Simulation summary

r2SCAN predicts that an O atom (bonded to 1 In, 1 Ga and 2 Zn; 2.71 Å from the defect) at an O vacancy holding one H (charge -1; as H on metal; the missing O was bonded to 2 In, 1 Ga and 1 Zn; nearest metals Ga at 1.7 Å, Zn at 2.6 Å, In at 2.6 Å, In at 3.0 Å and Zn at 3.4 Å) in underdense amorphous InGaZnO4 of density 4.75 g/cm³ (remark: such values missed their lab check; a learned potential made the glass; it may ionize in a larger cell; metals trap two of the electrons, and in HSE06 such forms are almost never as stable as charge +1; includes a lasting rearrangement of the glass) has a ¹⁷O quadrupole coupling constant (C_Q) of 2.20 MHz and a quadrupolar asymmetry parameter ηQ of 0.89.